crystal	system	functional	remark	result
amorphous In-Zn-O with In:Zn = 1:3	metal with the most spin at an O vacancy (charge +1)	HSE06 on r2SCAN geometries	not checked against measurements; a learned potential made the glass; the isotropic part lacks core polarization; such forms are almost never the stable ones; most sites may ionize in a larger cell; some sites ionize in HSE06	isotropic ⁶⁷Zn hyperfine coupling (mean over 10 sites where that is Zn) 261 MHz; isotropic ⁶⁷Zn hyperfine coupling (lowest of 10 sites where that is Zn) 172 MHz; isotropic ⁶⁷Zn hyperfine coupling (highest of 10 sites where that is Zn) 353 MHz; scatter (1σ) of the isotropic ⁶⁷Zn hyperfine coupling (over 10 sites where that is Zn) 54 MHz
amorphous InGaZnO4 of low density (5.53 g/cm³)	Zn atom (neighbours O at 1.94, 1.99, 2.02 and 2.05 Å; nearest metal Ga at 3.07 Å; 3.26 Å from the defect) at an O vacancy (charge +1; the missing O was bonded to 2 In and 1 Ga; nearest metals In at 2.0 Å, Ga at 2.0 Å, In at 2.7 Å, Ga at 2.9 Å and Zn at 3.3 Å)	HSE06 on r2SCAN geometries	not checked against measurements; a learned potential made the glass; the isotropic part lacks core polarization; this form is never the stable one in HSE06	zinc-67 isotropic hyperfine constant -5.8 MHz; principal ⁶⁷Zn hyperfine coupling constant of smallest magnitude -5.5 MHz; ⁶⁷Zn hyperfine principal value (intermediate in magnitude) -5.8 MHz; ⁶⁷Zn hyperfine principal value (largest in magnitude) -6.1 MHz
amorphous Ga-Zn oxide (Ga:Zn = 1:5)	Zn atom (neighbours O at 1.90, 1.94, 2.04 and 2.16 Å; nearest metal Zn at 3.15 Å; 5.84 Å from the defect) at an O vacancy holding one H (charge 0; as H on metal; the missing O was bonded to 5 Zn; nearest metals Zn at 2.0 Å, Zn at 2.2 Å, Zn at 2.2 Å, Zn at 2.4 Å and Zn at 2.4 Å)	HSE06 on r2SCAN geometries	not checked against measurements; a learned potential made the glass; it may ionize in a larger cell; the isotropic part lacks core polarization; this form is never the stable one in HSE06	zinc-67 isotropic hyperfine constant 19.9 MHz; principal ⁶⁷Zn hyperfine coupling constant of smallest magnitude 19.3 MHz; ⁶⁷Zn hyperfine principal value (intermediate in magnitude) 19.5 MHz; ⁶⁷Zn hyperfine principal value (largest in magnitude) 20.9 MHz
amorphous Ga-Zn-O with Ga:Zn = 1:2	Zn atom (neighbours O at 1.84, 1.87 and 2.07 Å; nearest metal Zn at 2.81 Å; 2.16 Å from the defect) at an O vacancy (charge +1; the missing O was bonded to 1 Ga and 3 Zn; nearest metals Ga at 2.0 Å, Zn at 2.2 Å, Zn at 2.3 Å, Zn at 2.7 Å and Zn at 3.3 Å)	r²SCAN	not checked against measurements; a learned potential made the glass; the isotropic part lacks core polarization; this form is never the stable one in HSE06	zinc-67 isotropic hyperfine constant 4.1 MHz; principal ⁶⁷Zn hyperfine coupling constant of smallest magnitude 0.7 MHz; ⁶⁷Zn hyperfine principal value (intermediate in magnitude) 3.8 MHz; ⁶⁷Zn hyperfine principal value (largest in magnitude) 7.7 MHz